Calculations on YB4 [P4/mbm] (r2SCAN structure) with PBEsol + Boltzmann transport with a constant mean free path (remark: the same calculation in r2SCAN missed its lab check; so anisotropic that a polycrystal's value can lie far from the mean) yield a 295 K Hall concentration (unsigned, from the mean Hall coefficient) of 1.08 ×10²² cm⁻³ and a Hall-effect mobility at 295 K per nm of carrier mean free path of 1.90 cm²/Vs. Calculations on tetragonal BaCu2Sb2 [P4/nmm, #129] (r2SCAN-relaxed structure) with PBEsol + Boltzmann transport with a constant mean free path (remark: the same calculation in r2SCAN missed its lab check; so anisotropic that a polycrystal's value can lie far from the mean) yield a 295 K Hall concentration (unsigned, from the mean Hall coefficient) of 1.24 ×10²² cm⁻³ and a Hall-effect mobility at 295 K per nm of carrier mean free path of 2.57 cm²/Vs.